rev-vdW-DF2 run on hydroxyl-terminated α-Al₂O₃(0001) (15.3 μ-OH/nm²), band of the Al-O stretch of OH bonded to two Al (5 modes per cell) at the reacting site before the step O-H* + O-HfCl3* → (O)2HfCl2* + HCl (earlier: HfCl4 binds at O-H and loses Cl as HCl), 1.4 nm² cell (remark: such values missed their lab check in r2SCAN+rVV10; less sure, as it couples to atoms that were held) finished: intensity-weighted mean harmonic frequency = 682 cm⁻¹
DFT (PBEsol) run on β-Si3N4(0001) with 6.0 NH2 and 6.0 NH per nm², band of the antisymmetric Hf-N stretch of NH2 bonded to Hf (mixed with the rock of NH2 bonded to Hf; one mode per cell) at the reacting site after the step N-Hf(NH2)(NEtMe)2* + NH3 → N-Hf(NH2)2(NEtMe)* + HNEtMe (earlier: Hf(NEtMe)4 binds at N-H and loses NEtMe as HNEtMe, then NH3 replaces the grafted group's NEtMe with NH2, releasing HNEtMe), 1.5 nm² cell (remark: such values missed their lab check in r2SCAN+rVV10; the product may have lower forms; less sure, as it couples to atoms that were held) finished: ν̃_harm = 518 cm⁻¹
r²SCAN+rVV10 run on hydroxylated hexagonal La2O3(0001), with 10.0 OH per nm², band of the Hf-O stretch of OH bonded to Hf and two La (mixed with the skeletal bend at La bonded to eight O; bend of OH bonded to three La; one mode per cell) at the reacting site before the step O-H* + O-HfCl3* → (O)2HfCl2* + HCl (earlier: HfCl4 binds at O-H and loses Cl as HCl), 1.2 nm² cell (remark: such values missed their lab check in r2SCAN+rVV10; one of several forms of this termination) finished: ν̃_harm = 471 cm⁻¹
r2SCAN meta-GGA run on α-quartz GeO₂, P substituting for Ge neighboring Al substituting for Ge, charge 0, C1 symmetry, local vibrational mode: the 4th highest of 12, mainly a stretch of O-P (remark: its lab check passed, but had no case like this; may lie within the host's longitudinal optical band) finished: ν_harm = 1038 cm⁻¹, harmonic frequency ω with an O atom 1.56 Å away from the defect's P labeled as ¹⁸O instead of ¹⁶O = 1002 cm⁻¹
DFT (PBEsol) run on α-cristobalite SiO2(101) with 4.9 single silanols per nm², band of the bend of CH bonded to two C and Ru (mixed with the C-C stretch of CH bonded to two C and Ru; the highest in wavenumber of 3 such; 2 modes per cell) at the reacting site before the step O-Ru(EtCp)* + N2H4 → O-Ru(NHNH2)* + EtCpH (earlier: Ru(EtCp)(dmpd) binds at O-H and loses dmpd as Hdmpd; dmpd = 2,4-dimethylpentadienyl), 1.6 nm² cell (remark: such values missed their lab check in r2SCAN+rVV10; another conformer than in r2SCAN+rVV10) finished: intensity-weighted mean harmonic frequency = 1186 cm⁻¹
rev-vdW-DF2 run on (110)-oriented germanium with hydrogen surface termination outside the reaction site, band of the symmetric B-H stretch of BH2 bonded to two Ge (one mode per cell) at the reacting site after the step B2H6(g) → BH3* + BH3(g) (at two bonded surface atoms (bare Ge and bare Ge)), 1.4 nm² cell (remark: the product may have lower forms) finished: ν̃_harm = 2483 cm⁻¹
r2SCAN meta-GGA run on HfO2 (Pca21), C on O's site next to C on O's site, charge +4, at a 4-fold site of O, C1 symmetry, local vibrational mode: the 4th highest of 4 (remark: its lab check passed, but had no case like this; may lie within the host's longitudinal optical band) finished: ν_harm = 807 cm⁻¹
PBEsol at r²SCAN's lattice run on zinc-blende CdTe, In substituting for Cd neighboring Cl substituting for Te, charge 0, C3v symmetry, local vibrational mode: the only one, 2-fold degenerate (remark: may lie within the host's longitudinal optical band) finished: harmonic mode frequency ω (64-site supercell, Brillouin zone sampled at one point) = 154 cm⁻¹
RPBE at r²SCAN's lattice run on ZrSiO4 (I41/amd), vacancy of O next to interstitial H, charge +1, Cs symmetry, local vibrational mode: the highest of 2, mainly a stretch of Si-H (remark: the H fills the vacancy; rough, as the stretch pulls hard on its neighbours) finished: ν_harm = 2037 cm⁻¹
r2SCAN meta-GGA run on BN (F-43m), C on N's site next to a vacancy of N, charge +2, Cs symmetry, local vibrational mode: the only one, mainly a stretch of B-C (remark: may lie within the host's longitudinal optical band) finished: ν_harm = 1386 cm⁻¹, ω_harm (¹²C → ¹³C at the defect's C) = 1365 cm⁻¹, harmonic vibrational wavenumber after ¹¹B → ¹⁰B isotope substitution at a site 1.48 Å from the C of the defect = 1414 cm⁻¹
r2SCAN meta-GGA run on wurtzite GaN, B substituting for Ga, charge +1, C3v symmetry, local vibrational mode: the 4th highest of 6, mostly of atoms other than the defect's B, 2-fold degenerate, in a phonon gap (remark: its lab check passed, but had no case like this) finished: ν_harm = 485 cm⁻¹
r²SCAN+rVV10 run on Si(100)-(2×1), with one NH2 and one H on each dimer, and every NH2 on the same side of the row, gain peak (mostly the antisymmetric C-H stretch of CH3 bonded to N; the higher in wavenumber of 2 such) in the infrared difference spectrum (after less before, reacting groups only, field normal to the surface, 20 cm-1 line width) of the step N-H* + Hf(NEtMe)4 → N-Hf(NEtMe)3* + HNEtMe, 1.2 nm² cell (remark: the product may have lower forms) finished: ν̃_harm = 3081 cm⁻¹
r²SCAN+rVV10 run on adsorbate-free InP(110), band of the In-Cl stretch of Cl bonded to In (one mode per cell) at the reacting site after the step MoO2Cl2 → MoO2Cl* + Cl*, 1.5 nm² cell (remark: the product may have lower forms) finished: ν̃_harm = 327 cm⁻¹
r2SCAN meta-GGA run on 2H-MoS2 (P63/mmc), Se on S's site next to interstitial H, 2H polytype, at the measured lattice, charge -1, Cs symmetry, local vibrational mode: the highest of 3, mainly a stretch of S-H (remark: rough, as the stretch pulls hard on its neighbours) finished: ν_harm = 1777 cm⁻¹, harmonic wavenumber with deuterium substituted for the hydrogen atom of the defect = 1271 cm⁻¹, harmonic frequency with ³⁴S substituted for ³²S at a site 1.44 Å from the defect's H = 1776 cm⁻¹
HSE06 hybrid DFT run on 2H-WSe₂ (P6₃/mmc, #194), H interstitial defect neighboring Cl substituting for Se, 2H polytype, at the measured lattice, charge 0, Cs symmetry, local vibrational mode: the 2nd highest of 3, a bend or wag of H across its bonds to W and Cl finished: ν_harm = 787 cm⁻¹
DFT (PBEsol) run on amorphous InGaZnO₄ with 6.9 OH/nm², band of the O-H stretch of weakly hydrogen-bonded OH bonded to Ga (one mode per cell) at the reacting site before the step O-H* + SiMe3(NMe2) → O-SiMe3* + HNMe2, 1.2 nm² cell (remark: such values missed their lab check in r2SCAN+rVV10; one small patch, and a learned potential made the glass) finished: ν̃_harm = 3478 cm⁻¹
r²SCAN+rVV10 run on (0001) surface of AlN with three quarters of the outermost aluminum atoms bonded to OH and the remainder to H₂O, band of the O-H stretch of weakly hydrogen-bonded OH bonded to Al (the lower in wavenumber of 2 such; 6 modes per cell), 1.0 nm² cell (remark: the slab has an unscreened polarization field; noisy force constants) finished: intensity-weighted mean harmonic frequency = 3714 cm⁻¹, harmonic frequency with H replaced by D = 2703 cm⁻¹
rev-vdW-DF2 run on pristine Al(111) slab, band of the torsion of CH3 bonded to N (one mode per cell) at the reacting site after the step SiMe3(NMe2) → SiMe3* + NMe2*, 1.1 nm² cell (remark: such values missed their lab check in r2SCAN+rVV10; the product may have lower forms) finished: ν̃_harm = 290 cm⁻¹
PBEsol at r²SCAN's lattice run on wurtzite ZnO, Si substituting for Zn neighboring Cu substituting for Zn, charge +1, C1 symmetry, local vibrational mode: the 2nd highest of 6 (remark: its lab check passed, but had no case like this) finished: ν_harm = 793 cm⁻¹
DFT (PBEsol) run on pristine Mo(110) slab, band of the umbrella of CH3 bonded to N (2 modes per cell) at the reacting site before the step NMe2* → MeN=CH2* + H* (earlier: NMe2 is adsorbed alone), 1.1 nm² cell (remark: such values missed their lab check in r2SCAN+rVV10) finished: intensity-weighted mean harmonic frequency = 1382 cm⁻¹
r2SCAN meta-GGA run on HfSiO₄ (I4₁/amd, #141), P substituting for Si neighboring B substituting for Si, charge 0, Cs symmetry, local vibrational mode: the 3rd highest of 6, in a phonon gap (remark: its lab check passed, but had no case like this) finished: ν_harm = 817 cm⁻¹, harmonic local-mode frequency with boron-10 substituted for the defect's boron-11 atom = 847 cm⁻¹
RPBE at r²SCAN's lattice run on wurtzite BeO (P63mc), interstitial H next to interstitial H, charge 0, C3v symmetry, local vibrational mode: the 2nd highest of 3, mainly a rattling of the whole H2 molecule, 2-fold degenerate finished: ν_harm = 1502 cm⁻¹
rev-vdW-DF2 run on Si₀.₅Ge₀.₅(100) with each dimer bearing OH at its Si end and H at its Ge end, on alternating sides from dimer to dimer along the row, band of the bend of GeH bonded to three Si (2 modes per cell) at the reacting site after the step O-H* + MoO2Cl2 → O-MoO2Cl* + HCl, 1.2 nm² cell (remark: one random arrangement of the alloy; the product may have lower forms) finished: intensity-weighted mean harmonic frequency = 537 cm⁻¹
DFT (PBEsol) run on pristine Ir(111) slab, band of the Ir-O stretch of O bonded to C and Ir (one mode per cell) at the reacting site before the step OMe* + H* → MeOH (earlier: MeOH dissociates at a bond to H), 1.0 nm² cell (remark: such values missed their lab check in r2SCAN+rVV10) finished: ν̃_harm = 492 cm⁻¹